DFT results

| crystal | case | method | remark | result |
|---|---|---|---|---|
| O interstitial near the amorphous Al<sub>2</sub>O<sub>3</sub>/amorphous InGa<sub>3</sub>Zn<sub>2</sub>O<sub>8</sub> interface | 1.2 Å into the amorphous Al2O3 from interface 2, bonded to 1 Ga + 1 O + 1 Zn at charge +2, bonded to 2 Al + 1 Zn at charge -2 | HISS | one site in one model; includes a wider rearrangement of the stack; not converged with the cell's size; the same calculation in HSE06 missed its lab check | trap energy E<sub>T</sub> − E<sub>V</sub> for the 0/-2 transition, with respect to the a-InGa<sub>3</sub>Zn<sub>2</sub>O<sub>8</sub> valence band 2.70 eV |
| interstitial H near the interface of amorphous HfO2 on amorphous InGa3Zn2O8 | 3.8 Å into the amorphous HfO2 from interface 2, bonded to 1 O at charge +1, bonded to 3 Hf at charge -1 | HSE06 | one site in one model; one charge is only metastable; this method missed its lab check | trap energy E<sub>T</sub> − E<sub>V</sub> for the +1/0 transition, with respect to the a-InGa<sub>3</sub>Zn<sub>2</sub>O<sub>8</sub> valence band 5.53 eV; depth of the (+1/0) defect level below the conduction band edge of amorphous InGa<sub>3</sub>Zn<sub>2</sub>O<sub>8</sub> -2.67 eV; trap energy E<sub>T</sub> − E<sub>V</sub> for the +1/0 transition, with respect to the a-HfO<sub>2</sub> valence band 5.44 eV; depth of the (+1/0) defect level below the conduction band edge of amorphous HfO<sub>2</sub> 0.11 eV |